Formula	Space group	Method	Result
Co3Sb(PO4)4	Pm, #6	r2SCAN+U	P–O nearest-neighbor distance 1.46 Å; Co–O nearest-neighbor distance 1.85 Å; Sb–O nearest-neighbor distance 1.93 Å
SbP3O9	C2221, #20	DFT-r2SCAN	P–O nearest-neighbor distance 1.46 Å; Sb–O nearest-neighbor distance 2.08 Å
Ti2SiAsTe2	P-4m2	r2SCAN+rVV10	Si–As nearest-neighbor distance 2.54 Å; Ti–Si nearest-neighbor distance 2.65 Å; Ti–Te nearest-neighbor distance 2.87 Å
intermetallic TiV2Rh9	P4/mmm, #123	DFT-r2SCAN	V–Rh nearest-neighbor distance 2.63 Å; first-neighbor distance r(Rh–Rh) 2.65 Å; Ti–Rh nearest-neighbor distance 2.68 Å
intermetallic Co2Zn	I4/mmm, #139	DFT-r2SCAN	first-neighbor distance r(Co–Co) 2.40 Å; Co–Zn nearest-neighbor distance 2.57 Å
intermetallic Ba3Pd4Ga4	I-43m, #217	DFT-r2SCAN	Pd–Ga nearest-neighbor distance 2.52 Å; Ba–Ga nearest-neighbor distance 3.30 Å
lithium lead protactinium chloride Li2PbPaCl8	P-1, #2	r2SCAN+rVV10	Li–Cl nearest-neighbor distance 2.32 Å; Pa–Cl nearest-neighbor distance 2.62 Å; Pb–Cl nearest-neighbor distance 2.83 Å
strontium iron iridium oxide Sr4Fe3IrO12	P4/m, #83	r2SCAN+U	Fe–O nearest-neighbor distance 1.87 Å; Ir–O nearest-neighbor distance 1.92 Å; Sr–O nearest-neighbor distance 2.61 Å
Sr2YOsO6	P21/c	DFT-r2SCAN	Os–O nearest-neighbor distance 1.96 Å; Y–O nearest-neighbor distance 2.22 Å; Sr–O nearest-neighbor distance 2.54 Å
yttrium zinc silicide Y6Zn5Si	Cmmm, #65	DFT-r2SCAN	Y–Zn nearest-neighbor distance 2.97 Å; Y–Si nearest-neighbor distance 3.05 Å
ZrPtGa	P-62c	DFT-r2SCAN	Pt–Ga nearest-neighbor distance 2.61 Å; Zr–Pt nearest-neighbor distance 2.79 Å
copper nickel sulfide CuNi6S8	R-3, #148	DFT-r2SCAN	Cu–S nearest-neighbor distance 2.17 Å; Ni–S nearest-neighbor distance 2.23 Å
FeCr2SeS3	Imm2	DFT-r2SCAN	Fe–S nearest-neighbor distance 2.29 Å; Cr–S nearest-neighbor distance 2.41 Å; Fe–Se nearest-neighbor distance 2.41 Å
intermetallic SrCa2Mg2Ga2	R-3m, #166	DFT-r2SCAN	Mg–Ga nearest-neighbor distance 2.82 Å; Ca–Ga nearest-neighbor distance 3.13 Å; Sr–Mg nearest-neighbor distance 3.58 Å
intermetallic Ca4ZnGa	P4/mmm, #123	DFT-r2SCAN	Ca–Ga nearest-neighbor distance 3.15 Å; Ca–Zn nearest-neighbor distance 3.15 Å
protactinium tin sulfide Pa2SnS6	C2/c, #15	r2SCAN+rVV10	Pa–S nearest-neighbor distance 2.58 Å; Sn–S nearest-neighbor distance 2.82 Å